Computed values

We ran hybrid DFT (HSE06) on BiTlF6 (Fm-3m) (-2.4% uniaxial strain along [001]) and found that its conduction-band effective mass is 0.42 m₀.
We ran vdW-DF3-opt2 on 2H-MoTe2 (P63/mmc) (-0.75% biaxial strain in the (11-20) plane) (remark: doubtful) and found that its conduction-band effective mass is 0.49 m₀.
We ran SCAN on PbGe₃O₈ (C2/m) (+1.6% uniaxial strain along [010], other dimensions held) and found that its conduction-band effective mass is 0.16 m₀.
When NaLiZnTe2 (P3m1) (+3% biaxial strain in the (0001) plane) is calculated with DFT (PBEsol), the conduction-band effective mass is 0.10 m₀.
When InSnPS6 (R3) is calculated with LAK, the conduction-band effective mass is 0.23 m₀.
We ran DFT (r2SCAN) on the rubidium cadmium germanide Rb₂CdGe (Cmcm) and found that its conduction-band effective mass is 0.54 m₀.
When the lithium silver indium selenide LiAgIn₂Se₄ (I4̄) (+1% biaxial strain in the (100) plane) is calculated with GLLB-SC, the conduction-band effective mass is 0.16 m₀.
We ran vdW-DF-C09 on Mg8SSe7 (P3m1) (-1.5% biaxial strain in the (0001) plane) and found that its conduction-band effective mass is 0.20 m₀.
When C₄H₁₀Se (P1) (on the lattice of C4H10S) is calculated with MS-PBEl, the conduction-band effective mass is 0.98 m₀.
When Hf2SSe3 (P3m1) is calculated with rev-vdW-DF2, the conduction-band effective mass is 0.45 m₀.
We ran r2SCAN+D3(BJ) on C₂₆H₈Br₂F₁₄N₂O₄ (P1̄) (at 0.5 GPa) (remark: doubtful) and found that its conduction-band effective mass is 2.11 m₀.
When carbon diselenide (CSe₂) (Cmce) (at 3 GPa) is calculated with HISS, the conduction-band effective mass is 0.65 m₀.
When SbF4 (P1) is calculated with r2SCAN+D3(BJ), the conduction-band effective mass is 0.94 m₀.
We ran DFT (r2SCAN) on the indium gallium magnesium oxide InGaMgO₄ (R3m) (-0.8% biaxial strain in the (0001) plane) and found that its conduction-band effective mass is 0.27 m₀.
We ran DFT (r2SCAN) on the zirconium molybdenum tungsten nitride Zr₆MoWN₁₂ (Cm) (+1.5% uniaxial strain along [010]) and found that its conduction-band effective mass is 0.97 m₀.
When the lithium scandium aluminum oxide Li₂ScAlO₄ (R3̄m) is calculated with LDA+U, the conduction-band effective mass is 0.55 m₀.
When the rubidium scandium telluride RbScTe₂ (P6₃/mmc) is calculated with LDA (VWN), the conduction-band effective mass is 0.60 m₀.
We ran DFT (r2SCAN) on MnF2 (P4/nbm) and found that its conduction-band effective mass is 0.50 m₀.
We ran DFT (PBEsol) on chalcopyrite copper gallium disulfide (-3% uniaxial strain along [110]) and found that its conduction-band effective mass is 0.12 m₀. Experiment gives unstrained CuGaS2 (I-42d) an electron mass of 0.13 m_e (phase-shift-difference).
When LiAs3O8 (C2/m) (-3% biaxial strain in the (001) plane) is calculated with DFT (r2SCAN), the conduction-band effective mass is 0.54 m₀.
We ran rev-vdW-DF2 on Li2GeCl4 (I4/mmm) and found that its conduction-band effective mass is 0.26 m₀.
We ran r2SCAN+D3(BJ) on C₇H₆N₄Se (P1̄) (remark: doubtful) and found that its conduction-band effective mass is 4.79 m₀.
When Li4HF3 (Pm-3m) (+1.5% uniaxial strain along [111]) is calculated with DFT (LDA) (remark: doubtful), the conduction-band effective mass is 1.30 m₀.
We ran hybrid DFT (HSE06) on K2Li2HfS4 (C2/m) (remark: doubtful) and found that its conduction-band effective mass is 0.53 m₀.